We ran DD-r2SCAN on the As_C-V_C associate in C (space group Fd-3m) (in its lowest form at each charge) and found that its relaxation volume ΔV_rel of the 0 charge state is 5.0 Å^3, its minimum dE_f/dε over defect orientations for biaxial tensile strain in the (001) plane, charge state 0 is -304 meV/%, its maximum dE_f/dε over defect orientations for biaxial tensile strain in the (001) plane, charge state 0 is -242 meV/%, its strain sensitivity of the defect formation energy under [110] uniaxial tensile stress, signed minimum over orientations (q = 0) is -325 meV/% and its highest slope of formation energy vs. tensile strain among defect orientations, uniaxial stress along [110], charge 0 is 41 meV/%.

When the Mg_Hf-V_O associate in monoclinic HfO2 (space group P21/c) (in its lowest form at each charge) is calculated with DD-r2SCAN (remark: a doubtful electronic state; not checked against measurements), the charge-state -1 relaxation volume, Fermi level pinned to the valence band edge is 0.3 Å^3 and the charge-state -1 relaxation volume, Fermi level pinned to the conduction band edge is -1.0 Å^3.

We ran r²SCAN on P_N in wurtzite AlN (in its lowest form at each charge) (remark: not checked against measurements) and found that its charge-state +1 relaxation volume, Fermi level pinned to the valence band edge is 14.6 Å^3, its charge-state +1 relaxation volume, Fermi level pinned to the conduction band edge is 21.3 Å^3, its biaxial strain coefficient of the formation energy ((001) plane, tensile strain positive) in charge state +1, Fermi energy at the valence-band maximum is -281 meV/% and its rate of change of formation energy with axial tensile strain, stress applied along [100] only, charge +1, electron chemical potential at the valence band maximum is -100 meV/%.

When the C_O-V_O associate in cubic Y2O3 (space group Ia-3) (in the lowest form on its migration path) is calculated with PBEsol (remark: a rival form or path lies close; not checked against measurements), the relaxation volume ΔV_rel of the 0 charge state is -1.1 Å^3.

We ran r²SCAN on Ti_Si in 4H-SiC (in its lowest form at each charge) (remark: not checked against measurements) and found that its relaxation volume ΔV_rel of the 0 charge state is 5.2 Å^3, its formation energy sensitivity to equibiaxial tensile strain in the (001) plane for the defect with charge 0, ∂E_form/∂ε is -167 meV/% and its formation energy change per unit tensile strain under [100] uniaxial stress, defect charge 0 is -67 meV/%.

When As_O in alpha-Al2O3 (in its lowest form at each charge) is calculated with r²SCAN (remark: not checked against measurements), the charge-state -1 relaxation volume, Fermi level pinned to the valence band edge is 22.7 Å^3, the charge-state -1 relaxation volume, Fermi level pinned to the conduction band edge is 14.8 Å^3, the biaxial strain coefficient of the formation energy ((001) plane, tensile strain positive) in charge state -1, Fermi energy at the valence-band maximum is -678 meV/%, the rate of change of the formation energy with uniaxial-stress tensile strain along [100], q = -1, Fermi energy at the valence band edge, lowest value over orientations is -245 meV/% and the max ∂E_form/∂ε for [100] uniaxial stress, tension positive, maximum taken over orientations, charge state q = -1, εF = VBM is -227 meV/%.

We ran PBEsol on interstitial K in HfZrO4 (space group Pc) (an ordered alloy, in the lowest form on its migration path) (remark: a rival form or path lies close; not checked against measurements) and found that its charge-state +1 relaxation volume, Fermi level pinned to the valence band edge is 17.6 Å^3 and its charge-state +1 relaxation volume, Fermi level pinned to the conduction band edge is 19.9 Å^3.

We ran r²SCAN on the C_O-F_O associate in monoclinic ZrO2 (space group P21/c) (in its lowest form at each charge) (remark: not checked against measurements) and found that its charge-state -1 relaxation volume, Fermi level pinned to the valence band edge is 8.9 Å^3, its charge-state -1 relaxation volume, Fermi level pinned to the conduction band edge is 8.8 Å^3, its biaxial strain coefficient of the formation energy ((001) plane, tensile strain positive) in charge state -1, Fermi energy at the valence-band maximum is -121 meV/% and its rate of change of formation energy with axial tensile strain, stress applied along [100] only, charge -1, electron chemical potential at the valence band maximum is -103 meV/%.

We ran HSE06 on the As_Si-Cl_i associate in diamond cubic Si (in its lowest form at each charge) and found that its relaxation volume ΔV_rel of the 0 charge state is 21.0 Å^3, its minimum dE_f/dε over defect orientations for biaxial tensile strain in the (001) plane, charge state 0 is -178 meV/%, its maximum dE_f/dε over defect orientations for biaxial tensile strain in the (001) plane, charge state 0 is -153 meV/%, its strain sensitivity of the defect formation energy under [110] uniaxial tensile stress, signed minimum over orientations (q = 0) is -183 meV/% and its highest slope of formation energy vs. tensile strain among defect orientations, uniaxial stress along [110], charge 0 is 17 meV/%.

When Ag_i in CuAu-type In0.5Ga0.5As (an ordered alloy, in the lowest form on its migration path) is calculated with r²SCAN (remark: a rival form or path lies close; not checked against measurements), the charge-state +1 relaxation volume, Fermi level pinned to the valence band edge is 16.4 Å^3 and the charge-state +1 relaxation volume, Fermi level pinned to the conduction band edge is 31.8 Å^3.

When the Mg_Si-V_N associate in β-Si3N4 (in its lowest form at each charge) is calculated with r²SCAN (remark: not checked against measurements), the charge-state +1 relaxation volume, Fermi level pinned to the valence band edge is 10.7 Å^3, the charge-state +1 relaxation volume, Fermi level pinned to the conduction band edge is 13.0 Å^3, the biaxial strain coefficient of the formation energy ((001) plane, tensile strain positive) in charge state +1, Fermi energy at the valence-band maximum is -322 meV/%, the rate of change of the formation energy with uniaxial-stress tensile strain along [100], q = +1, Fermi energy at the valence band edge, lowest value over orientations is -127 meV/% and the max ∂E_form/∂ε for [100] uniaxial stress, tension positive, maximum taken over orientations, charge state q = +1, εF = VBM is -31 meV/%.

We ran r²SCAN on the F_O-V_O associate in HfSiO4 (space group I41/amd) (in its lowest form at each charge) (remark: not checked against measurements) and found that its charge-state +3 relaxation volume, Fermi level pinned to the valence band edge is 4.9 Å^3, its charge-state +3 relaxation volume, Fermi level pinned to the conduction band edge is 16.8 Å^3, its biaxial strain coefficient of the formation energy ((001) plane, tensile strain positive) in charge state +3, Fermi energy at the valence-band maximum is -98 meV/%, its rate of change of the formation energy with uniaxial-stress tensile strain along [100], q = +3, Fermi energy at the valence band edge, lowest value over orientations is -85 meV/% and its max ∂E_form/∂ε for [100] uniaxial stress, tension positive, maximum taken over orientations, charge state q = +3, εF = VBM is -8 meV/%.

We ran r²SCAN on interstitial Cu in β-Ga2O3 (space group C2/m) (in the lowest form on its migration path) (remark: not checked against measurements) and found that its charge-state +1 relaxation volume, Fermi level pinned to the valence band edge is 11.4 Å^3 and its charge-state +1 relaxation volume, Fermi level pinned to the conduction band edge is 18.6 Å^3.

We ran HSEsol on Sb_Ga in alpha-GaN (in its lowest form at each charge) (remark: not checked against measurements) and found that its relaxation volume ΔV_rel of the 0 charge state is 11.0 Å^3, its formation energy sensitivity to equibiaxial tensile strain in the (001) plane for the defect with charge 0, ∂E_form/∂ε is -128 meV/% and its formation energy change per unit tensile strain under [100] uniaxial stress, defect charge 0 is -43 meV/%.

We ran HSE06 on the F_O-V_La associate in hexagonal La2O3 (in its lowest form at each charge) (remark: an unsure charge correction; not checked against measurements) and found that its charge-state -4 relaxation volume, Fermi level pinned to the valence band edge is 15.1 Å^3 and its charge-state -4 relaxation volume, Fermi level pinned to the conduction band edge is 11.7 Å^3.

We ran PBEsol on the W_Nb-V_Nb associate in body-centered cubic Nb (in the lowest form on its migration path) (remark: a rival form or path lies close; this method missed its lab check) and found that its V_rel is -9.8 Å^3.